Simulation summary

Zr3CoGe2 (Pnma), (100) surface, 10.6 Å film by GGA-PBEsol -> near-Fermi-level density of states (DOS, window half-width ≈ 0.2 eV) 0.727 states/eV per atom
CdFrP (P4/nmm), (101) facet, 8.0 Å film by HSE -> electron affinity χ 3.05 eV
RuCo3Ge3Si (R3) by vdW-DF2 -> near-Fermi-level density of states (DOS, window half-width ≈ 0.4 eV) 0.607 states/eV per atom, spin polarisation near the Fermi level -19.22 %, maximum spin magnetic moment on a single atom 0.279 μB
GaSb3SnZn (Imm2) by GGA-PBEsol -> mean atomic volume 30.3 Å³/atom
Ba2LaO9Ti3 (P2/m), molybdenum-for-titanium substitution (site 2 of 2), 1 in 6 by r²SCAN -> energy of substitution 3.65 eV
As2FeZr6 (P-62m) by HSE -> elastic constant C33 224.8 GPa, elastic constant C44 98.75 GPa, Poisson's ratio (Hill) 0.239, aggregate compressional wave velocity VP 5.824 km/s, S-wave velocity of the polycrystalline material 3.409 km/s, Debye temperature derived from elastic moduli 420.4 K
BeGeN2 (Pna2_1), (100) facet, 5.1 Å film by r²SCAN -> γ_surf 1.81 J/m2
AsP3 (P-1) by r2SCAN+D3(BJ) -> E_form 0.02 eV per atom
Cl2PtTe (P-1) by vdW-DF2 -> effective mass of electrons 0.60 m₀
Cu4PtTi (F-43m), tantalum-for-titanium substitution, 1 in 4 by r2SCAN-L (remark: doubtful: it includes the strain energy of another functional's geometry) -> energy of substitution 0.58 eV
Cu3Ni (Pmmn), (001) facet, 17.2 Å film by HSE12s -> near-Fermi-level density of states (DOS, window half-width ≈ 0.2 eV) 0.262 states/eV per atom
Fe8Si (I4/mmm), (101) facet, 12.5 Å film by r²SCAN (remark: doubtful: this method may have relaxed the cell to another structure than the given one) -> near-Fermi-level density of states (DOS, window half-width ≈ 0.2 eV) 0.623 states/eV per atom
Zr2CoS4 (Cm), (010) surface, 5.4 Å film by HSE12s -> maximum spin magnetic moment on a single atom 2.084 μB
CGeY3 (Cmcm) by GGA-PBEsol -> E_form -0.61 eV per atom
BaSe3Sr3Te (Pmmm) by r²SCAN -> mean atomic volume 34.1 Å³/atom
Ti2VB2 (P4/mbm), neutral Ti-on-V antisite, 30-atom cell, from the pure elements by r²SCAN -> formation energy 0.31 eV
Sc3SiTe2 (C2/m), (010) facet, 6.0 Å film by r²SCAN -> γ_surf 1.46 J/m2
AuF5Mg (P-1), iron-for-magnesium substitution, 1 in 4 by HSE (remark: doubtful: two programs disagree under PBEsol) -> calculated largest Eg near the Fermi energy 1.937 eV
AsKLi2 (R-3m), (11-20) facet, 11.0 Å film by HISS -> electron affinity χ 2.86 eV
magnesium metavanadate (C2/m), neutral magnesium-site vacancy, 54-atom cell by r2SCANh -> calculated largest Eg near the Fermi energy 2.462 eV, calculated electronic gap between occupied and empty levels 0.288 eV, net spin magnetisation per cell 2 μB, maximum spin magnetic moment on a single atom 0.561 μB
HfMoN4Ti2 (P-3m1), neutral nitrogen-site vacancy (next to 3 Mo and 3 Ti), 32-atom cell, from the pure elements by rev-vdW-DF2 (remark: doubtful: it includes the strain energy of another functional's geometry) -> formation energy 3.36 eV
Al4Cu9 (P-43m) by HSE -> near-Fermi-level density of states (DOS, window half-width ≈ 0.4 eV) 0.142 states/eV per atom
nickel(II) chloride (P6_3mc), 2D sheet, 1 layer by PBEsol+DMFT -> calculated bandgap energy 5.04 eV [measured: bulk NiCl2 (R-3m): band gap 4.7 eV]
In2Na2S6Si (Cc), neutral indium antisite on the sodium site (5-fold site), 44-atom cell by HSE -> average nearest-neighbor outward relaxation at the defect site 0.166 angstrom, greatest distance moved by any host atom 0.344 angstrom